Computed values

crystal & symmetry & system & functional & remark & result \\
\hline
monoclinic O$_{2}$Zr & P2$_{1}$/c & F-on-O substitution complexed with an Y-on-Zr substitution, charge +1, spin 1/2, on the O site with 3 Zr at a mean 2.09 Å, about C1 symmetry, nucleus: O with 3 Zr at 2.05 to 2.18 Å, 2.82 Å from the atom with the most spin & r²SCAN on HSE06 geometries & in a test radical the isotropic part was over 25% off the all-electron value & ¹⁷O isotropic hyperfine coupling constant -10.2 MHz; electron–nuclear dipolar coupling constant T for ¹⁷O (A∥ = A$_{iso}$ + 2T) -9.88 MHz \\
the gas-phase protolysis Ti(CH3)Cl3 + (CH3)2NNH2 → Ti(CH3N(CH3)NH)Cl3 + CH4 & - & - & r²SCAN-D4//ωB97X-D3(BJ) & the same calculation in ωB97M-V missed its lab check on activation energies & singlet TS enthalpy relative to isolated reactants (T = 298 K) 22.1 kJ mol⁻¹ \\
α-cristobalite SiO2(101) with 4.9 single silanols per nm² & - & reaction O-SiH2(NHtBu)* + OH → O-SiH2(OH)* + NHtBu (ligand's substitution by a radical; following O-H* + SiH2(NHtBu)2 → O-SiH2(NHtBu)* + tBuNH2; the grafted Si is bonded to one O of the surface), 1.63 nm² cell & RPBE//r²SCAN+rVV10 & not checked against measurements & ΔE$_{rxn}$ from the separated reactants to the separated products -1.32 eV; E(separated products, best site found) − E(separated reactants) -1.54 eV; reaction energy ΔE, separated reactants → adsorbed products (before desorption) -1.53 eV; product desorption energy 0.21 eV \\
w-Al$_{0.86}$Sc$_{0.14}$N(0001) capacitor (Rh(111) electrodes, shorted, V = 0) & - & film: 8 cation layers, single domain, alloy ordering: zigzag minority-cation chains, electrodes: FCC Rh strained to film, interfaces: abrupt & PBEsol on r²SCAN+rVV10 geometries & not checked against measurements & E$_{z}$ in the film (+z along the out-of-plane polarization) 0.6 MV/cm \\
diffusion of the interstitial O along the coincidence interface of Si-terminated CoSi2(111) with Si-terminated 3C-SiC(111) & - & 9:13 surface unit cells, twist angle 13.9°, in-plane strain in SiC of 1.5% and 1.5% & r2SCAN & this method missed its lab check; an idealized interface; some host atoms leave their sites in the lowest form & segregation energy relative to the same defect in bulk CoSi$_{2}$ (negative = favourable) -2.08 eV \\
a shorted capacitor of wurtzite Zn0.67Mg0.33O (0001) between Ta(110) electrodes & - & 8 cation planes thick, ordered alloy with zigzag chains of the rarer cation, bcc Ta strained to fit the film, single domain & LDA on r²SCAN+rVV10 geometries & not checked against measurements; an interface reacted; carriers spilled into the film in r2SCAN+rVV10, so barriers and fields reflect a pinned band edge, not the interface & E$_{z}$ in the film (+z along the out-of-plane polarization) 0.2 MV/cm \\
α-Ga$_{2}$O$_{3}$ (R-3c) containing 1.3×10²¹ cm⁻³ substitutional Sn on Ga sites (3.12% site fraction) & - & neutral dopants in a periodic supercell, undoped r2SCAN lattice parameters, without SOC & LAK on r²SCAN geometries & not checked against measurements & impurity potential seen by electrons 1.31 eV from E$_{C}$ at a crystal momentum transfer of 0.70 Å⁻¹ (rms matrix element × V$_{cell}$) 75 eV Å³ \\
the reaction Ru(CO)5* → Ru(CO)4* + CO* on Ru(0001) & - & - & harmonic transition-state theory on optB88-vdW//rev-vdW-DF2 & the same calculation in rev-vdW-DF2 missed its lab check on barriers; it probably has a faster way to split & log10 of the reaction probability per incident gas molecule at 300 °C 0.0 \\
wz-AlN:Sr,Hf with 12.5% Sr and 12.5% Hf as percentages of all cation sites & - & no applied stress, one SQS realization with cell contents Al$_{36}$Sr$_{6}$Hf$_{6}$N$_{48}$ & r²SCAN+rVV10 & - & effective coordination number of aluminum 3.9; average bond length of Al 1.909 Å; effective coordination number of hafnium 4.0; average bond length of Hf 2.056 Å; effective coordination number of strontium 4.1; average bond length of Sr 2.395 Å \\
hydroxylated bixbyite In2O3(111), with 3.4 bridging OH per nm² & - & band of the antisymmetric Hf-Cl stretch of Cl bonded to Hf (mixed with the antisymmetric In-O stretch of O bonded to Hf and three In; the higher in wavenumber of 2 such; one mode per cell) at the reacting site after the step O-H* + HfCl4 → O-HfCl3* + HCl, 1.8 nm² cell & rev-vdW-DF2 & such values missed their lab check in r2SCAN+rVV10; noisy force constants; the product may have lower forms; less sure, as it couples to atoms that were held & vibrational frequency in the harmonic approximation 360 cm^-1 \\
clean InAs(001) beta2(2x4) & - & reaction Ga(CH3)3(g) → Ga(CH3)2* + CH3* (dissociative adsorption; Ga(CH3)2 goes to the As atom and CH3 to the In atom) at a threefold atom at the trench's edge and the dimer atom that it bears (bare In and bare As), surface supercell of 2.96 nm² & rev-vdW-DF2//r²SCAN+rVV10 & not checked against measurements & adsorption energy of the reactant before it reacts (negative values mean binding) -0.56 eV; energy of reaction, from isolated reactants to product -0.92 eV \\
theta-Al2O3 & C2/m & Hf on Al's site next to Mg on Al's site, in its lowest form at each charge & r2SCAN & its two charges lie on unlike sites or axes; not checked against measurements & (−/0) defect level above the top of the valence band 5.26 eV; pressure coefficient of the (0/-1) transition level relative to the valence band maximum 8 meV/GPa; ∂(E$_{CBM}$ − ε(0/-1))/∂P 37 meV/GPa \\
a-InGaZnO (In:Ga:Zn = 4:1:1) & - & nearest metal to an H on metal at an O vacancy holding one H (charge -1; with two electrons trapped on metals) & LAK on r²SCAN geometries & such values missed their lab check; a learned potential made the glass; most sites may ionize in a larger cell; some sites aren't minima in HSE06; most sites are probably less stable than at charge +1 & gallium-71 quadrupolar coupling magnitude C_Q averaged across 4 sites where the atom is gallium 16.6 MHz; smallest absolute ⁷¹Ga NQCC (C_Q) across 4 sites where that atom is Ga 8.4 MHz; greatest absolute value of e²qQ/h (C_Q) for ⁷¹Ga among 4 such sites occupied by gallium 29.9 MHz; 1σ spread in the absolute ⁷¹Ga quadrupole coupling constant C_Q across 4 sites where the atom is Ga 10.1 MHz \\
baddeleyite-type HfO$_{2}$ & - & S-on-O substitution complexed with H in an interstitial position, at the O site with 3 Hf neighbors (average distance 2.08 Å), spin moment 0 μB in the +1 charge state and 1 μB in the 0 charge state & HSE06 + one-dimensional multiphonon theory & one charge is never the lowest (negative U); from an extrapolated curve; near or past the s-wave limit, so it only shows fast capture; such values missed their lab check badly, and real capture can be far faster & electron capture cross section by direct multiphonon emission at 300 K for the defect in charge state +1 1.7e-13 cm²; electron capture cross section by direct multiphonon emission at 150 K for the defect in charge state +1 2.2e-13 cm²; electron capture cross section by direct multiphonon emission at 450 K for the defect in charge state +1 1.5e-13 cm²; nonradiative electron capture coefficient at 300 K, direct multiphonon emission, for a center initially in charge state +1 1.6e-06 cm³/s; thermal activation energy of σ$_{n}$ near 300 K, electron capture at q = +1 -0.01 eV \\
O_i near the SiO$_{2}$/Si$_{0.75}$Ge$_{0.25}$(001) interface, Si$_{0.75}$Ge$_{0.25}$ strained to Si & - & Si$_{0.75}$Ge$_{0.25}$, 1.8 Å from interface 1, bonding to Si: 2 at charge 0, 2 at charge -2 & HSE06 & one site in one model; one charge is only metastable; its rebonding leaves an atom further out short of a bond; the defect moves or rebonds away from this site; its depth differs with its charge; this method missed its lab check; includes rebonding & defect level above the Si$_{0.75}$Ge$_{0.25}$ VBM for a change of charge from -1 to 0 with atoms frozen in the initial-state geometry 0.13 eV; reorganisation energy released in charge state 0 after vertical charge transition from -1 3.66 eV; configuration-coordinate difference ΔQ between the 0 and -1 charge states 10.9 amu^½ Å \\
tetragonal ordered In$_{0.5}$Al$_{0.5}$P & P-4m2 & As in an interstitial position, under the most favourable growth conditions for the dopant, Δμ_As = -0.02 eV relative to the elemental phase & r²SCAN with HSE06 band edges & a lower state may be missing; not checked against measurements & formation energy at the VBM for charge state +2 2.22 eV; formation energy at the VBM for charge state +1 2.23 eV; formation energy at the VBM for charge state 0 3.31 eV; formation energy at the VBM for charge state -1 4.89 eV; defect formation energy E^f for a mid-gap Fermi level 3.31 eV \\
tetragonal rutile O$_{2}$Sn & - & Ca-on-Sn substitution, charge +1, spin 3/2, about Cs symmetry, nucleus: Sn with 6 O at 1.97 to 2.14 Å, 2.14 Å from the atom with the most spin & HSE06 & the ground state is unsure & site spin magnetisation (Voronoi-cell integration) -0.006 electrons; integrated s spin density inside the atomic PAW sphere -0.003 electrons; N$_{p}$↑ − N$_{p}$↓ in the atom's PAW sphere -0.007 electrons; d-projected spin magnetization within the atom's PAW sphere -0.003 electrons; f-orbital spin population in the atom's PAW sphere 0.001 electrons \\
ZrO$_{2}$(-111) (monoclinic, fluorinated surface, 18.0 F/nm²) & - & reaction Zr(tfac)4* → Zr vacancy + Zr(tfac)4(g) (tfac = trifluoroacetylacetonate) at a top Zr atom (originally bonded to 6 F; already out on the surface, 6.4 Å from its lattice site), on a reconstructed surface, cell area 1.33 nm² & HSE06-D3(BJ)//r²SCAN+rVV10 & not checked against measurements; a state may be metastable; crowded by its periodic images; includes a rearrangement of the surface; the surface has many rebuilt forms, and lower ones may exist; the surface is metastable, as it has a lower form & ΔE$_{des}$ of the etch product 3.34 eV \\
Ni(C$_{2}$H$_{4}$)Cl adsorbed on the Al-terminated Ni$_{2}$Al$_{3}$(10-11) surface & - & - & rev-vdW-DF2 & a bond is so stretched that an adsorbate may be little more than its pieces & total net Bader charge summed over the adsorbate atoms -3.32 e; work-function difference between the surface with and without the adsorbate, one adsorbate per 1.21 nm² 0.38 eV; highest harmonic vibrational frequency of the adsorbate 2946 cm^-1 \\
Si2H6 adsorbed on Si-terminated CoSi2(111) precovered with 2.7 Me-amd per nm² & - & 1.49 nm² cell, Me-amd: N,N'-dimethylacetamidinate & rev-vdW-DF2 & this method missed its lab check on clean surfaces; the layer has a lower arrangement that the search missed & adsorbate binding energy (negative = attractive) -0.63 eV \\
amorphous Ta$_{2}$O$_{5}$ with 4.7 OH groups/nm² & - & N atom (in C9H17N2Zr; bonded to 2 C and Zr; one of 2 alike) of the adsorbed product of the step O-H* + ZrCp(NMe2)3 → O-Zr(C5H5)(NMe2)2* + HNMe2, θ = 0.79 nm⁻² & r²SCAN ΔSCF on r²SCAN+rVV10 geometries & its lab check passed, but had no case like this; one small patch, and a learned potential made the glass; the surface is metastable, as it has a lower form; the product may have lower forms & N 1s binding energy (referenced to the vacuum level of the adsorbate-free surface, calibrated to one measured line) 402.66 eV \\
cluster of 4 Sn atoms on the bare TaC(100) surface & - & lowest-energy structure found, unreacted with the surface & RPBE & the same calculation in r2SCAN+rVV10 missed its lab check & energy gain per atom on clustering of isolated adatoms (positive if clustering is favourable) 0.04 eV; binding energy of one atom to the rest of the adsorbed cluster, relative to an isolated adatom (positive if bound) 0.00 eV; E$_{b}$ = (E$_{slab}$ + n E$_{atom}$ − E$_{cluster}$/slab)/n 2.90 eV; energy required to break up into separate 2- and 2-atom clusters on the surface -0.11 eV \\
2H-phase WS$_{2}$ (P63/mmc) with 1% N-for-S substitution (dopant concentration 3.7×10²⁰ cm⁻³) & - & bulk layered structure, periodically repeated neutral impurities, r2SCAN+rVV10 lattice of the pure host, spin-orbit coupling not included & TASK on r²SCAN+rVV10 geometries & the same calculation in HSE06 missed its lab check & calculated energy gap change of the dopant-free host with an equal number of holes in a homogeneous neutralizing background 0.003 eV; hole effective mass from the plasma frequency (undoped host in jellium, same p) 0.686 mₑ; unscreened plasma energy of the undoped host at the same hole concentration with a jellium background 0.859 eV \\
amorphous In-Ga oxide (In:Ga = 2:1) & - & In atom (bonded to 6 O; to 7 O without the defect; 3.15 Å from the defect) at interstitial H (charge -1; as a hydroxyl; nearest metals Ga at 2.4 Å, In at 2.6 Å, Ga at 2.8 Å, In at 3.0 Å and In at 3.1 Å) & HSE06 on r²SCAN geometries & such values missed their lab check, which had only other elements; a learned potential made the glass; metals trap two of the electrons, and in HSE06 such forms are almost never as stable as charge +1 & C_Q(¹¹⁵In) 328 MHz \\